DFT results

Crystal	Case	Method	Remark	Result
GaAs (F-43m) with 6.25% of the As atoms replaced by Bi (1.4×10²¹ cm⁻³)	periodic neutral impurities, r2SCAN lattice of the undoped host, spin-orbit coupling neglected	HSE06 on r2SCAN geometries	not checked against measurements	host-band free-carrier count per dopant 0.00; theoretical energy gap of the pure host crystal 1.300 eV; theoretical gap between occupied and unoccupied bands of the doped supercell at the sampled k-points 1.191 eV
F-43m SiGe host with carbon incorporated at 1.56% of the germanium lattice positions (3.7×10²⁰ cm⁻³)	ordered alloy phase, periodic dopants in the neutral charge state, undoped r2SCAN lattice vectors, spin-orbit effects omitted	LAK on r2SCAN geometries	not checked against measurements	host-band free-carrier count per dopant 0.00
SiGe (F-43m) with 6.25% of the Ge atoms replaced by Pb (1.5×10²¹ cm⁻³)	ordered alloy phase, periodic dopants in the neutral charge state, undoped r2SCAN lattice vectors, spin-orbit effects omitted	r²SCAN	not checked against measurements	host-band free-carrier count per dopant 0.00
SnO2 (P42/mnm) with Ti on 3.12% of the Sn sites (8.6×10²⁰ cm⁻³)	periodic array of neutral dopants, at the undoped r2SCAN lattice, no spin-orbit coupling	HSE06 on r2SCAN geometries	not checked against measurements	host-band free-carrier count per dopant 0.00; theoretical energy gap of the pure host crystal 2.827 eV; theoretical gap between occupied and unoccupied bands of the doped supercell at the sampled k-points 2.900 eV
Ge (Fd-3m) substitutionally doped with 1.4×10²¹ cm⁻³ Pb (3.12 at.%)	non-SOC calculation, ordered array of neutral impurities, host at its undoped r2SCAN lattice constants, conduction band edge defined at L	HSE06 on r2SCAN geometries	not checked against measurements	host-band free-carrier count per dopant 0.00; theoretical gap between occupied and unoccupied bands of the doped supercell at the sampled k-points 0.624 eV
F-43m InAs host with bismuth incorporated at 1.56% of the arsenic lattice positions (2.8×10²⁰ cm⁻³)	non-SOC calculation, ordered array of charge-neutral dopants, undoped r2SCAN+rVV10 cell parameters	LAK on r2SCAN geometries	not checked against measurements	host-band free-carrier count per dopant 0.00
β-Ga2O3 (C2/m) with La on 4.17% of the Ga sites (1.6×10²¹ cm⁻³)	periodic array of neutral dopants, site beside 6 O, at the undoped r2SCAN lattice, site symmetry m, no spin-orbit coupling	LAK on r2SCAN geometries	not checked against measurements	host-band free-carrier count per dopant 0.00
SiGe (F-43m) with 6.25% of the Si atoms replaced by N (1.5×10²¹ cm⁻³)	ordered alloy phase, periodic dopants in the neutral charge state, undoped r2SCAN lattice vectors, spin-orbit effects omitted	r²SCAN	not checked against measurements; one dopant per cell can't show mixed charge states	host-band free-carrier count per dopant 0.00
SnO2 (P42/mnm) at a substitutional Zr doping level of 8.6×10²⁰/cm³ (3.12% of Sn positions)	periodic neutral impurities, r2SCAN lattice of the undoped host, spin-orbit coupling neglected	r²SCAN	not checked against measurements	host-band free-carrier count per dopant 0.00
SnO2 (P42/mnm) with Ge on 4.17% of the Sn sites (1.1×10²¹ cm⁻³)	periodic array of neutral dopants, at the undoped r2SCAN lattice, no spin-orbit coupling	HSE06 on r2SCAN geometries	not checked against measurements	host-band free-carrier count per dopant 0.00; theoretical energy gap of the pure host crystal 2.828 eV; theoretical gap between occupied and unoccupied bands of the doped supercell at the sampled k-points 2.695 eV
β-Ga2O3 (C2/m) with W on 2.5% of the Ga sites (9.5×10²⁰ cm⁻³)	periodic array of neutral dopants, site beside 6 O, at the undoped r2SCAN lattice, no spin-orbit coupling	TASK on r2SCAN geometries	not checked against measurements; one dopant per cell can't show mixed charge states	host-band free-carrier count per dopant 0.00
3C-SiC (F-43m) with In on 6.25% of the C sites (3.0×10²¹ cm⁻³)	periodic array of neutral dopants, at the undoped r2SCAN lattice, no spin-orbit coupling	r²SCAN	not checked against measurements; one dopant per cell can't show mixed charge states	host-band free-carrier count per dopant 0.00
InGaZnO4:Sb (R3m, 25% substitution on the In site, [Sb] = 3.1×10²¹ cm⁻³)	periodically doped crystal, Ga and Zn segregated by layer, neutral dopants, cell held at the pristine r2SCAN size and shape, no spin-orbit interaction	TASK on r2SCAN geometries	not checked against measurements; one dopant per cell can't show mixed charge states	host-band free-carrier count per dopant 0.00
InGaZnO4:Mg (R3m, 11.1% substitution on the Zn site, [Mg] = 1.4×10²¹ cm⁻³)	periodically doped crystal, Ga and Zn segregated by layer, neutral dopants, cell held at the pristine r2SCAN size and shape, no spin-orbit interaction	TASK on r2SCAN geometries	not checked against measurements	host-band free-carrier count per dopant 0.00
C-doped Si3Ge (P-4m2, 0.694% of Si sites substituted, 2.5×10²⁰ cm⁻³)	ordered alloy, periodic array of neutral dopants, site beside 4 Si, at the undoped r2SCAN lattice, site symmetry -42m, no spin-orbit coupling	TASK on r2SCAN geometries	not checked against measurements; another form is close in energy, and other methods may prefer it	host-band free-carrier count per dopant 0.00
SnO2 (P42/mnm) with Hf on 6.25% of the Sn sites (1.7×10²¹ cm⁻³)	periodic array of neutral dopants, at the undoped r2SCAN lattice, no spin-orbit coupling	LAK on r2SCAN geometries	not checked against measurements	host-band free-carrier count per dopant 0.00